Formula	Space group	System	Theory	Result
silver lead bromide (Ag2PbBr4)	C2/m	S-for-Br substitution (2-fold site), 1 in 16	r2SCAN	substitution energy E_sub 1.69 eV
Al2InSb3	Cmc21	-	PET-OMAD-S+D3(BJ) (machine-learned potential)	bulk modulus 52 GPa
GaAgSeTe	I212121	P-for-Te substitution, 1 in 8	HSE06	calculated maximum bandgap in the neighbourhood of the Fermi energy 1.209 eV; calculated HOMO-LUMO energy gap ΔEHL 0.000 eV
Sc5Sb4Se(1 0 0) surface	Immm	8.1 Å film	PBEsol	density of states within about 0.2 eV of the Fermi energy 0.468 states/eV per atom
suredaite (SnPbS3)	-	(0 1 0) surface, 3.9 Å film	optPBE-vdW	E_vac − E_CBM 3.95 eV
Fe5Pt2PdNi2	Pmmm	(110) surface, 4.3 Å film	HSE12s	workfunction 4.54 eV
Cr4CuTe8	F-43m	-	HSE06	density of states within about 0.4 eV of the Fermi energy 0.289 states/eV per atom; spin polarization around the Fermi energy 3.21 %; largest local spin magnetic moment μ_spin 3.339 μ_B
NiCu2 intermetallic	P-3m1	(10-10) surface, 10.8 Å film	r2SCAN	workfunction 4.70 eV